Simulation summary

## BaCuCrTe₃ (P2₁/m), (010) surface, 8.4 Å film
optB88-vdW results
total magnetic moment per atom: 0.50 Bohr magnetons per atom

## Cr₂GaN (R3m), (11-20) surface, 8.5 Å film
DFT-PBEsol results
remark: doubtful
total magnetic moment per atom: 0.34 Bohr magnetons per atom

## LiMnF₄ (P2₁/c)
LDA+U results
total magnetic moment per atom: 0.67 Bohr magnetons per atom

## YFeI (C2/m)
rev-vdW-DF2 results
total magnetic moment per atom: 0.34 Bohr magnetons per atom

## FeRuPd₆Ni₄ (C2/m)
BLYP results
total magnetic moment per atom: 0.77 Bohr magnetons per atom

## Sc₄FeRh₃ (I4/mmm), (100) surface, 4.5 Å film
DFT-HSE06 results
total magnetic moment per atom: 0.32 Bohr magnetons per atom

## YHf₄Co₅ (P4/mmm)
HSE12s results
total magnetic moment per atom: 0.45 Bohr magnetons per atom

## CoCu₂Al₄ (R-3m)
DFT-r2SCAN results
total magnetic moment per atom: 0.14 Bohr magnetons per atom

## CuTa2O6 (P-1)
DFT-r2SCAN results
total magnetic moment per atom: 0.11 Bohr magnetons per atom

## SrCuO6I (P312)
DFT-PBEsol results
total magnetic moment per atom: 0.22 Bohr magnetons per atom

## YVGe (P4/nmm), (100) surface, 5.8 Å film
DFT-r2SCAN results
remark: doubtful
total magnetic moment per atom: 0.19 Bohr magnetons per atom

## scheelite-type dysprosium vanadate
SCAN+rVV10 results
total magnetic moment per atom: 0.83 Bohr magnetons per atom

## Rb₂IrO₂F₄ (C2/m), (110) surface, 10.3 Å film
DFT (LDA) results
total magnetic moment per atom: 0.11 Bohr magnetons per atom

## CaNi₂O₅ (Pmmn)
DFT-r2SCAN results
total magnetic moment per atom: 0.26 Bohr magnetons per atom

## ordered Fe₂Ga₀.₅Al₂.₅ (P4/mmm), (110) surface, 8.2 Å film
HSE12 results
total magnetic moment per atom: 0.97 Bohr magnetons per atom

## Fe₅PtPdNi₃ (Amm2)
BLYP results
total magnetic moment per atom: 1.62 Bohr magnetons per atom

## Fe₂C (diiron carbide), (010)-oriented film, about 10 Å thick, with Mn for the outermost Fe
DFT-r2SCAN results
total magnetic moment per atom: 1.40 Bohr magnetons per atom

## MnWB₄ (P2₁/m)
r2SCAN-L results
total magnetic moment per atom: 0.33 Bohr magnetons per atom

## Fe₃Ga₂ (R-3m), (10-11) surface, 6.7 Å film
DFT-PBEsol results
total magnetic moment per atom: 1.38 Bohr magnetons per atom

## CoNiCu₂ (R3m)
HISS results
remark: doubtful: the cells may be in different spin or electronic states, so their differences needn't come from the stated change
total magnetic moment per atom: 0.72 Bohr magnetons per atom

## Ti₄VN₄ (I4/m), (001) surface, 6.3 Å film
vdW-DF-C09 results
total magnetic moment per atom: 0.06 Bohr magnetons per atom

## IrCo (P-6m2)
DFT-HSE06 results
total magnetic moment per atom: 1.40 Bohr magnetons per atom

## Fe₂Co₅Ge (Pbam), (100) surface, 7.3 Å film
DFT-r2SCAN results
total magnetic moment per atom: 1.85 Bohr magnetons per atom

## Rb₂NiCl₅ (I4mm), (100) surface, 7.0 Å film
DFT-r2SCAN results
total magnetic moment per atom: 0.12 Bohr magnetons per atom

## Fe₃Al₂ (Fdd2), (100) surface, 4.3 Å film
HISS results
remark: doubtful: the cell's symmetry or starting geometry may have kept it from a lower structure
total magnetic moment per atom: 1.72 Bohr magnetons per atom

## Ir₂CoZn (R3m)
BEEF-vdW results
total magnetic moment per atom: 0.57 Bohr magnetons per atom

## TiW₂Mn (P4/nmm), (100) surface, 4.3 Å film
DFT-r2SCAN results
remark: doubtful
total magnetic moment per atom: 0.65 Bohr magnetons per atom

## ZrRuFeSn (F-43m), (110) surface, 8.9 Å film
r2SCAN+rVV10 results
total magnetic moment per atom: 0.56 Bohr magnetons per atom

## Ba₂CuF₆ (Cmce)
DFT-r2SCAN results
total magnetic moment per atom: 0.11 Bohr magnetons per atom

## ScHfCuGa (F-43m)
DFT-PBEsol results
total magnetic moment per atom: 0.09 Bohr magnetons per atom

## ZrTiAg, (101)-oriented film, about 10 Å thick, with Li for the outermost Ag
DFT-PBEsol results
total magnetic moment per atom: 0.11 Bohr magnetons per atom

## MnRhCoGa (F-43m), (110) surface, 8.2 Å film
DFT-r2SCAN results
total magnetic moment per atom: 1.30 Bohr magnetons per atom